Simulation summary

The (001) surface of NaCu5V2S8 in P-42m was studied in DFT-r2SCAN (remark: may be polar), where its specific surface energy equals 0.33 J/m².
The (221) surface of TiTaRe2 in Fm-3m was studied in DFT-r2SCAN, where its specific surface energy equals 3.52 J/m².
A (011) slab of In$_{2}$GeTe$_{3}$ in Imm2, No. 44 was studied in DFT-r2SCAN, where its specific surface energy equals 0.21 J/m².
Within DFT-r2SCAN, the (17-1) surface of PtVB5As2P4O26 in P2 (remark: may be polar) is found to have a specific surface energy of 0.93 J/m².